Calculated properties

cobalt [P4₁32, #213], -4.5% (110) biaxial strain, out-of-plane dimension fixed | PET-OMat-S (machine-learned potential) | energy relative to the unstrained cell: 51.08 meV/atom | mean in-plane stress, positive in tension: -16.76 GPa
Pt₈SeS₇ [P1, #1], uniaxial strain ε = -0.8% along [010] | PBEsol | energy relative to the unstrained cell: 0.432 meV/atom | uniaxial stress, positive in tension: -0.962 GPa
W₃MoO₁₂ [Pmmm, #47], +1.6% (010) biaxial strain, out-of-plane dimension fixed | PBEsol | energy relative to the unstrained cell: 11.29 meV/atom | mean in-plane stress, positive in tension: 8.329 GPa
C₆H₉N₃S₂ [P2₁, #4], ε_biax = +1.5% in the (001) plane | rVV10 | energy relative to the unstrained cell: 0.149 meV/atom | mean in-plane stress, positive in tension: 0.174 GPa